Computed values

Compound & Space group & Case & Functional & Result \\
\hline
YSc2BN4 & Cm & at 6 GPa & PBEsol & lattice constant a 11.59 Å; lattice constant b 3.136 Å; lattice constant c 4.855 Å; density 4.626 g/cm³; mean distance to the nearest neighbour 1.849 Å; mean distance from the Sc site to its first shell of neighbours 2.124 Å \\
tetragonal NbW & I41/amd & - & PBE & lattice constant a 6.468 Å; lattice constant c 6.474 Å; density 13.57 g/cm³; mean distance to the nearest neighbour 2.802 Å; shortest distance from Nb to its first shell of neighbours 2.802 Å; longest distance from Nb to its first shell of neighbours 2.802 Å \\
LaNi3Pb2 & P6/mmm & at 1.5 GPa & PBE & lattice constant a 5.811 Å; lattice constant c 4.097 Å; density 10.11 g/cm³; mean distance to the nearest neighbour 2.766 Å; shortest distance from Pb to its first shell of neighbours 2.648 Å; longest distance from Pb to its first shell of neighbours 2.648 Å \\
trigonal TiTaNb2N4 & P3m1 & - & r2SCAN & lattice constant a 2.939 Å; lattice constant c 11.32 Å; density 9.227 g/cm³; mean distance to the nearest neighbour 2.202 Å \\
hexagonal Sc2V3Sn & P63/mmc & - & PBE & lattice constant a 5.237 Å; lattice constant c 9.159 Å \\
Ru2Cl3Br3 & Amm2 & +1% uniaxial strain along [100] & rev-vdW-DF2 & lattice constant a 5.777 Å; lattice constant b 10.77 Å; lattice constant c 6.235 Å; density 4.691 g/cm³; mean distance to the nearest neighbour 2.419 Å; shortest distance from Ru to its first shell of neighbours 2.375 Å \\
orthorhombic NiAuSn8 & C222 & biaxially strained by +2% in the (001) plane & PBEsol & lattice constant a 6.528 Å; lattice constant b 11.66 Å; lattice constant c 6.338 Å; density 8.301 g/cm³; mean distance to the nearest neighbour 2.727 Å; shortest distance from Au to its first shell of neighbours 2.865 Å \\
cubic ZrPtGe & F-43m & - & PBEsol & lattice constant a 6.133 Å; density 10.33 g/cm³; mean distance to the nearest neighbour 2.656 Å \\